Cu2BaSb2Se6 (P-1, no. 2), (010) facet, 13.6 Å thin film by LDA → electron affinity 4.74 eV
Al3NiRhIr (P3m1, no. 156), silicon at the aluminum position (Si_Al) (next to 3 Ir, 2 Ni and 3 Rh), 1 of 18 replaced by r²SCAN → lattice constant a 4.174 Å, lattice constant c 5.125 Å, mean distance from the doped site to its 8 nearest neighbours 2.505 Å, change in volume per atom -0.283 %
Pt2YMg (Fm-3m, no. 225) by mBEEF (remark: doubtful: it includes the strain energy of another functional's geometry) → formation energy -1.08 eV/atom
Ga2AgPtSr (P4/nmm, no. 129), (100) facet, 6.6 Å thin film by GGA-PBEsol (remark: doubtful) → density of states within about 0.2 eV of the Fermi level 0.516 states/eV per atom
GaCoZr4 (P4/mcc, no. 124), (101) facet, 6.2 Å thin film by vdW-DF3-opt1 (remark: doubtful: it includes the strain energy of another functional's geometry) → surface energy 1.88 J/m2
BaSbSe2F (P21/c, no. 14), sheet, 1 layer thick by rVV10 → cleavage energy 0.44 J/m2
CrRh2Se4 (P-1), Mn substituting for Rh, 1 in 8 by r²SCAN → density of states within about 0.4 eV of the Fermi level 0.334 states/eV per atom, spin polarisation near the Fermi level 2.64 %, net spin moment of the cell 4.696 μB, largest spin moment on one atom 4.221 μB
hexagonal K3Bi (P63/mmc), (0001) surface, 10.9 Å film by HISS+SOC → calculated band gap 0.33 eV
AlYC (Cmcm, no. 63), germanium at the aluminum position (Ge_Al), 1 of 12 replaced by HSE06 → density of states within about 0.4 eV of the Fermi level 0.150 states/eV per atom
IrIn2O6 (Pnnm) by r²SCAN → lattice constant a 4.976 Å, lattice constant b 5.472 Å, lattice constant c 8.704 Å
Ni5Co (P2/m, no. 10), (001) facet, 12.0 Å thin film by GGA-PBEsol → density of states within about 0.2 eV of the Fermi level 1.439 states/eV per atom, spin polarisation near the Fermi level -76.77 %, largest spin moment on one atom 1.741 μB
GaLiSi2O6 (C2/c, no. 15), (001) facet, 5.0 Å thin film by r²SCAN+D4 → surface energy 1.64 J/m2
Pd3K2Te4 (Fmmm, no. 69), (001) facet, 13.5 Å thin film by LDA → electron affinity 3.30 eV
YHBrI (P63mc, no. 186), sheet, 1 layer thick by r²SCAN+D3(BJ) → calculated band gap 3.84 eV
Ta5Mo (P-3m1), V substituting for Mo, 1 in 6 by r²SCAN → substitution energy 0.58 eV
CuPt2Mo (P4/mmm, no. 123) by GGA-PBEsol → volume 14.1 Å³/atom
TaTi (P4/mmm, no. 123) by WC → density of states within about 0.2 eV of the Fermi level 1.767 states/eV per atom
tetragonal BiOCl (P4/nmm, no. 129), sheet, 2-layer stack by PBE0@PBE → calculated smallest direct gap 5.049 eV [measured: bulk BiOCl (P4/nmm): smallest direct gap 3.5 eV (298 K, optical absorption)]
Al4Cu5Ni (Cm, no. 8), (010) facet, 6.1 Å thin film by HSE06 → work function 4.58 eV
RuNb2 (P-3m1, no. 164), (10-10) facet, 3.9 Å thin film by MS1 → density of states within about 0.2 eV of the Fermi level 1.245 states/eV per atom
PuNaKCl6 (Cm, no. 8) by r²SCAN (remark: doubtful: the cell isn't fully relaxed) → hole mass (harmonic mean over directions) 4.428 m_e, largest spin moment on one atom 4.111 μB, energy of mixing from K2PuCl6 and Na2PuCl6 in the C2/m structure -17.45 meV/atom
TiErGe, (001) film, thickness t ≈ 8 Å by LDA+U → magnetic moment 0.76 μB/atom
GaIn3PSb3 (R3m, no. 160), neutral missing antimony atom (V_Sb) (next to 4 In), 32 atoms per supercell by r²SCAN → mean outward shift of the defect site's first shell of neighbours -0.282 Å, largest shift of a host atom 0.903 Å
Ba2CaBiO6 (R-3), neutral Ba vacancy, 30-atom cell by HSE06 → density of states within about 0.4 eV of the Fermi level 0.750 states/eV per atom
Cr2As (P4/nmm, no. 129), (001) facet, 18.7 Å thin film by PBEsol+DMFT → calculated band gap 0.00 eV
Al4GaIr5 (P4/mmm, no. 123) by GGA-PBEsol → density of states within about 0.4 eV of the Fermi level 0.386 states/eV per atom
Ba3MgLa3Se8 (R-3m), neutral La-on-Ba antisite, 30-atom cell, from the pure elements by GGA-PBEsol → formation energy 0.23 eV
NaCl-type InAs, silicon at the arsenic position (Si_As), Si doping level: 6.25% by r²SCAN (remark: doubtful: the k-mesh, or the interpolation on it, may be too coarse) → mean distance from the doped site to its 6 nearest neighbours 2.849 Å
MoV, (001) film, around 12 Å thick, {100} surface in the parent cubic setting, substitutional Cr on the outermost Mo sites by GGA-PBEsol (remark: doubtful) → density of states within about 0.2 eV of the Fermi level 0.966 states/eV per atom, spin polarisation near the Fermi level 20.30 %, largest spin moment on one atom 2.022 μB
RhFeTi4 (P4/mmm, no. 123), (110) facet, 4.2 Å thin film by vdW-DF2 → work function 4.36 eV
IrTi3O (Cmcm, no. 63), manganese at the iridium position (Mn_Ir), 1 of 6 replaced by r²SCAN+rVV10 → density of states within about 0.4 eV of the Fermi level 0.585 states/eV per atom
SiC (R3m), sheet, 2 layers by r²SCAN+rVV10 → hole mass (harmonic mean over directions) 1.283 m_e